Computed values

Formula & Method & Remark & Result \\
\hline
cubic BaF$_{2}$(111) on zinc-blende ZnTe(111)A, fit 3 & r²SCAN+rVV10 with HSE06 band edges & - & valence band discontinuity ΔE$_{v}$ (positive if higher in BaF$_{2}$) -5.20 eV; conduction band discontinuity ΔE$_{c}$ (positive if higher in BaF$_{2}$) 1.60 eV \\
Pnma NaMgF3(101) on P4/nmm WO3(001), fit 2 & r²SCAN+rVV10 with HSE06 band edges & - & valence band discontinuity ΔE$_{v}$ (positive if higher in NaMgF$_{3}$) -0.571 eV; conduction band discontinuity ΔE$_{c}$ (positive if higher in NaMgF$_{3}$) 7.37 eV \\
cubic Li$_{2}$Te(110) on cubic LuNiSb(110) & r²SCAN+rVV10 with HSE06 band edges & - & valence band discontinuity ΔE$_{v}$ (positive if higher in Li$_{2}$Te) -2.29 eV; conduction band discontinuity ΔE$_{c}$ (positive if higher in Li$_{2}$Te) 0.286 eV \\
NaCl-type LiH(100) on tetragonal Pb$_{2}$ZrTiO$_{6}$(110) [perovskite (100)] & r²SCAN+rVV10 with HSE06 band edges & - & valence band discontinuity ΔE$_{v}$ (positive if higher in LiH) 0.895 eV \\
trigonal SiO$_{2}$(10$\bar{1}$1) on orthorhombic ScAlN$_{2}$(010) [wurtzite (10-10)], fit 4 & r²SCAN+rVV10 with HSE06 band edges & - & valence band discontinuity ΔE$_{v}$ (positive if higher in SiO$_{2}$) -3.24 eV; conduction band discontinuity ΔE$_{c}$ (positive if higher in SiO$_{2}$) 0.417 eV \\
hexagonal AlN(10$\bar{1}$0) on orthorhombic Na$_{2}$PtO$_{2}$(011) & r²SCAN+rVV10 with HSE06 band edges & - & valence band discontinuity ΔE$_{v}$ (positive if higher in AlN) 0.201 eV; conduction band discontinuity ΔE$_{c}$ (positive if higher in AlN) 2.66 eV \\
rhombohedral CaSnF$_{6}$(01$\bar{1}$2) on cubic ZnSe(110) & r²SCAN+rVV10 with HSE06 band edges & - & valence band discontinuity ΔE$_{v}$ (positive if higher in CaSnF$_{6}$) -5.49 eV; conduction band discontinuity ΔE$_{c}$ (positive if higher in CaSnF$_{6}$) 0.138 eV \\
Pna21 ZnGeN2(010) on Fm-3m HfO2(110) & r²SCAN+rVV10 with HSE06 band edges & - & valence band discontinuity ΔE$_{v}$ (positive if higher in ZnGeN$_{2}$) 1.63 eV; conduction band discontinuity ΔE$_{c}$ (positive if higher in ZnGeN$_{2}$) -0.538 eV \\
R3m GeTe(11-20) on C2/m BaBiO3(111) & r²SCAN+rVV10 with HSE06 band edges & - & valence band discontinuity ΔE$_{v}$ (positive if higher in GeTe) 0.550 eV; conduction band discontinuity ΔE$_{c}$ (positive if higher in GeTe) 0.667 eV \\
rock-salt MgO(100) on cuprite Cu$_{2}$O(110), fit 2 & r²SCAN+rVV10 with HSE06 band edges & - & valence band discontinuity ΔE$_{v}$ (positive if higher in MgO) -2.19 eV; conduction band discontinuity ΔE$_{c}$ (positive if higher in MgO) 2.55 eV \\
cubic CuCl(100) on cubic LaAlO$_{3}$(100), fit 3 & r²SCAN+rVV10 with HSE06 band edges & - & valence band discontinuity ΔE$_{v}$ (positive if higher in CuCl) 1.88 eV; conduction band discontinuity ΔE$_{c}$ (positive if higher in CuCl) -0.622 eV \\
cubic SrF$_{2}$(111) on hexagonal GaS(0001), fit 2 & r²SCAN+rVV10 with HSE06 band edges & - & valence band discontinuity ΔE$_{v}$ (positive if higher in SrF$_{2}$) -3.48 eV; conduction band discontinuity ΔE$_{c}$ (positive if higher in SrF$_{2}$) 3.32 eV \\
hexagonal CuScO$_{2}$(10$\bar{1}$0) on hexagonal InN(11$\bar{2}$0) & r²SCAN+rVV10 with HSE06 band edges & - & valence band discontinuity ΔE$_{v}$ (positive if higher in CuScO$_{2}$) -0.0461 eV; conduction band discontinuity ΔE$_{c}$ (positive if higher in CuScO$_{2}$) 2.92 eV \\
zinc-blende ZnTe(111)B on rhombohedral KErTe$_{2}$(0001) & r²SCAN+rVV10 with HSE06 band edges & 4f levels left out & valence band discontinuity ΔE$_{v}$ (positive if higher in ZnTe) 0.671 eV; conduction band discontinuity ΔE$_{c}$ (positive if higher in ZnTe) 1.06 eV \\
tetragonal MgF$_{2}$(100) on tetragonal BaTiO$_{3}$(100) & r²SCAN+rVV10 with HSE06 band edges & - & valence band discontinuity ΔE$_{v}$ (positive if higher in MgF$_{2}$) -3.53 eV; conduction band discontinuity ΔE$_{c}$ (positive if higher in MgF$_{2}$) 2.81 eV \\
cubic InP(110) on orthorhombic Ca$_{2}$SnO$_{4}$(010) & r²SCAN+rVV10 with HSE06 band edges & - & valence band discontinuity ΔE$_{v}$ (positive if higher in InP) 2.09 eV; conduction band discontinuity ΔE$_{c}$ (positive if higher in InP) -1.00 eV \\